Calculated properties

Calculations on an indium substitutional on magnesium (In_Mg) in intermetallic MgY₂Rh [P4/mmm] (site fraction 1/8) with HSE06 yield a DOS near E_F (about ±0.4 eV) of 0.563 states/eV per atom.